DFT results

Ba3 Ge4 In2 (space group C2/m)
functional: r2SCAN meta-GGA
average QTAIM charge of Ba: 1.21 e
average QTAIM charge of In: -0.26 e
average QTAIM charge of Ge: -0.78 e

Cu2 Mg1 Pd2 (space group C2/m)
functional: r2SCAN meta-GGA
average QTAIM charge of Mg: 1.60 e
average QTAIM charge of Pd: -0.72 e
average QTAIM charge of Cu: -0.09 e

Ba2 N3 P1 (space group Cmcm)
functional: r2SCAN meta-GGA
average QTAIM charge of Ba: 1.42 e
average QTAIM charge of P: 3.43 e
average QTAIM charge of N: -2.09 e

CeIr3B2 (space group P6/mmm)
functional: r2SCAN meta-GGA
average QTAIM charge of Ce: 1.48 e
average QTAIM charge of Ir: -0.52 e
average QTAIM charge of B: 0.04 e

Pt1 Rh2 Ru3 (space group C2/m)
functional: r2SCAN meta-GGA
average QTAIM charge of Ru: 0.14 e
average QTAIM charge of Rh: -0.01 e
average QTAIM charge of Pt: -0.40 e

Al2 Ba2 La1 Sb4 (space group C2/m)
functional: r2SCAN+rVV10
average QTAIM charge of Ba: 1.30 e
average QTAIM charge of La: 1.53 e
average QTAIM charge of Al: 1.40 e
average QTAIM charge of Sb: -1.73 e

C16H10CdCl2N10S2 (space group P-1)
functional: r2SCAN+rVV10
average QTAIM charge of Cd: 1.28 e
average QTAIM charge of C: 0.55 e
average QTAIM charge of N: -1.13 e
average QTAIM charge of H: 0.13 e
average QTAIM charge of S: 0.15 e
average QTAIM charge of Cl: -0.22 e

KSiSe3 (space group P-1)
functional: r2SCAN+rVV10
average QTAIM charge of K: 0.83 e
average QTAIM charge of Si: 2.19 e
average QTAIM charge of Se: -1.01 e